First-principles data

| Compound | Functional | Result |
|---|---|---|
| Cu3Sn(100) [Pmmn]/NiSi2(110) [Fm-3m] interface | r²SCAN+rVV10 | interface separation energy 2.00 J m⁻²; shortest nearest-neighbour distance across the interface 2.34 Å; interfacial contact potential 0.02 eV |
| IrSi(010) [Pnma]/Ti2N(210) [P4_2/mnm] interface | r²SCAN+rVV10 | interface separation energy 4.11 J m⁻²; shortest nearest-neighbour distance across the interface 1.93 Å; interfacial contact potential 0.93 eV |
| ZnTe(001) covered by YSb | r²SCAN | specific interface energy γ_i -0.46 J m⁻² |
| film of Th3N4(0001) [R-3m] on SiSe2(100) [Ibam] | r²SCAN+rVV10 with HSE06 band edges | valence band discontinuity ΔE_v (positive if higher in Th3N4) 1.53 eV; conduction band discontinuity ΔE_c (positive if higher in Th3N4) 1.11 eV |